DFT results

compound & space group & case & theory & remark & result & lab value \\
\hline
oxygen-doped wurtzite AlN (6.25% of the anion sites) with 2.08% compensating cation vacancies & - & film orientation: (0001), biaxial strain: -3%, cell: Al47N45O3 & HSE06 on r2SCAN+rVV10 geometries & this method missed its lab check & theoretical band gap (counting any defect levels) 5.0 eV & - \\
4H-type AgNbO3 & - & stress-free, space group Ama2 & HSE06 on r2SCAN+rVV10 geometries & not checked against measurements; the 4H hexagonal cell's phonons weren't tested & theoretical band gap 2.0 eV & - \\
zinc blende GaN with Hf on 18.8% of the cation sites and compensating vacancies on 6.25% of the cation sites & - & stress-free, one quasi-random Ga36Hf9N48 cell & PBEsol & the same calculation in HSE06 missed its lab check & theoretical band gap (counting any defect levels) 1.0 eV & - \\
Hf0.5Zr0.5O2, antipolar o-phase (Pbca), Ca on 3.12% of cation sites, 1.56% of O sites vacant for charge compensation and another 1.56% of O sites vacant without compensation & - & no applied stress, one SQS realization with cell contents Zr16Hf15CaO62 & r2SCAN & not checked against measurements & theoretical band gap (counting any defect levels) 1.6 eV & - \\
Ruddlesden–Popper Sr3Sn2O7 & #36 & - & PBEsol & this method missed its lab check & theoretical band gap 2.5 eV & - \\
Ga/F co-doped ZrO2 (antipolar o-phase, Pbca, 6.25% Ga on cation sites, 3.12% F on anion sites) & - & no applied stress, one SQS realization with cell contents Zr30Ga2O62F2 & LDA & not checked against measurements & theoretical band gap (counting any defect levels) 3.6 eV & - \\
rock salt AlN with Ca on 12.5% of the cation sites and Si on 12.5% of the cation sites & - & stress-free, one quasi-random Al36Ca6Si6N48 cell & HSE06 on r2SCAN+rVV10 geometries & this method missed its lab check & theoretical band gap (counting any defect levels) 3.9 eV & - \\
rock salt Al0.83Sc0.17N with Lu on 2.08% of the cation sites & - & stress-free, one quasi-random Al39Sc8LuN48 cell & HSE06 on r2SCAN+rVV10 geometries & this method missed its lab check & theoretical band gap (counting any defect levels) 3.2 eV & - \\
rutile TiO2–HfO2 with (110) superlattice ordering & - & alternating slabs of 1 and 3 cation planes, mechanically free, Pm & HSE06 on r2SCAN+rVV10 geometries & not checked against measurements & theoretical band gap 4.2 eV & - \\
layered hexagonal (held flat) Al0.75Sc0.25N with La on 16.7% of the cation sites & - & clamped to the wurtzite phase's (0001) plane at 0% biaxial strain, one quasi-random Al28Sc12La8N48 cell & LDA & the same calculation in HSE06 missed its lab check & theoretical band gap (counting any defect levels) 1.4 eV & - \\
rock salt AlN with Cr on 25% of the cation sites & - & stress-free, one quasi-random Al36Cr12N48 cell & HSE06 on r2SCAN+rVV10 geometries & this method missed its lab check; an electronic state is unsure & theoretical band gap (counting any defect levels) 2.9 eV & - \\
(La, Nb) co-doped monoclinic ZrO2 (P21/c) with 6.25% La and 6.25% Nb on the cation sites & - & epitaxially strained to the (001) plane of the polar phase at 0% biaxial strain, in its own lowest-energy orientation, single Zr28La2Nb2O64 SQS & HSE06 on r2SCAN+rVV10 geometries & not checked against measurements & theoretical band gap (counting any defect levels) 4.6 eV & - \\
planar-constrained hexagonal h-Ga0.75Sc0.25N with 50% of the cations replaced by Al & - & no applied stress, one SQS realization with cell contents Al24Sc12Ga12N48 & PBEsol & the same calculation in HSE06 missed its lab check & theoretical band gap (counting any defect levels) 2.0 eV & - \\
AlN in the wurtzite structure with 2.08% of its cations and 2.08% of its nitrogen atoms removed to form compensating vacancies & - & no external stress, supercell composition Al47N47 & PBEsol & the same calculation in HSE06 missed its lab check & theoretical band gap (counting any defect levels) 1.2 eV & - \\
O-deficient, Be-doped monoclinic HfO2 (P21/c), 6.25% of cation sites holding Be and 3.12% of O sites empty for charge neutrality & - & no applied stress, one SQS realization with cell contents Hf30Be2O62 & HSE06 & not checked against measurements & theoretical band gap (counting any defect levels) 5.5 eV & - \\
a (101) superlattice of rutile TiO2 and GeO2 & - & 1 and 1 cation planes in turn, stress-free, space group P21/c & LDA & not checked against measurements & theoretical band gap 1.4 eV & - \\
ZrO2 in the tetragonal P42/nmc phase with 3.12% anion-site N substitution and compensating vacancies on 1.56% of the O sites & - & lattice-matched to the (111) plane of the polar phase at +2% biaxial strain, in its own lowest-energy orientation, Zr32O61N2 supercell & LDA & not checked against measurements; the tetragonal cell is distorted, and is tetragonal only on average & theoretical band gap (counting any defect levels) 3.6 eV & - \\
Al-doped tetragonal (P42/nmc) ZrO2 with Al on 6.25% of cation sites and compensating vacancies on 1.56% of O sites & - & no applied stress, one SQS realization with cell contents Zr30Al2O63 & HSE06 on r2SCAN+rVV10 geometries & not checked against measurements & theoretical band gap (counting any defect levels) 5.4 eV & - \\
anatase TiO2 with 2 Al for Ti and 2 Cl for O in 8 formula units & - & lowest arrangement found, stress-free, space group P-1 & DD-PBE0 on r2SCAN+rVV10 geometries & not checked against measurements & theoretical band gap 4.3 eV & - \\
rock-salt MgO with 5 Be for Mg in 16 formula units & - & lowest arrangement found, stress-free, space group P1 & DD-PBE0 on r2SCAN+rVV10 geometries & not checked against measurements; the rock-salt cell is probably only metastable & theoretical band gap 8.0 eV & - \\
B1 ZnO & - & - & DD-PBE0 on r2SCAN+rVV10 geometries & - & theoretical band gap 2.9 eV & ZnO (hexagonal, P63mc): band gap = 3.3 eV \\
wurtzite-type AlN with indium substituted on 16.7% of the cation sites & - & (0001) epitaxial film, +1% biaxial strain, alloy modeled by one Al40In8N48 SQS & HSE06 on r2SCAN+rVV10 geometries & this method missed its lab check & theoretical band gap (counting any defect levels) 4.1 eV & - \\
anatase TiO2:Y,Cl (2 Y replacing Ti, 2 Cl replacing O, 8-formula-unit cell) & - & stress-free P-1 cell, most stable atomic arrangement found & DD-PBE0 on r2SCAN+rVV10 geometries & not checked against measurements; functionals give different forms of the anatase cell & theoretical band gap 4.3 eV & - \\
gallium-doped Hf0.5Zr0.5O2, antipolar orthorhombic phase (Pbca), 6.25% of cation sites doped, 1.56% of oxygen sites vacant as compensation & - & epitaxially strained to the (111) plane of the polar phase at -1% biaxial strain, in its own lowest-energy orientation, single Hf15Zr15Ga2O63 SQS & PBEsol & not checked against measurements & theoretical band gap (counting any defect levels) 3.5 eV & - \\